- Fe7Ni in I4/mmm: r²SCAN calculated band gap 0.00 eV
- VNi5 in F-43m: GGA-PBEsol calculated band gap 0.00 eV
- SnHg₂SiP₄ in C2: CAM-B3LYP calculated band gap 3.72 eV
- Fr₂AsOF₅ in I4mm: r²SCAN calculated band gap 4.00 eV
- InSn₄AuSb₄ in P2, -1.5% strain along [001], no Poisson relaxation: HSE calculated band gap 0.00 eV
- Ir3CuAl4 in I4/mmm, I4/mmm order with 50% unlike pairs: HSEsol calculated band gap 0.00 eV
- C₂Cl₁₆Si₆ in P1̄: HSE06+D3 calculated band gap 5.97 eV
- Cd₂SiGeO₆ in R3̄, R3̄ configuration, 0% heteroatomic pairs: HSE calculated band gap 3.75 eV